* AgTaO3 (space group R-3c): DFT (PBEsol) density 9.347 g/cm³, mean distance to the nearest neighbour 2.066 Å, lattice constant a 5.480 Å, lattice constant c 13.80 Å, mean distance from the Ag site to its 6 nearest neighbours 2.592 Å [lab value: AgTaO3 (perovskite type): density 9.244 g/cm³ (X-ray cell volume)]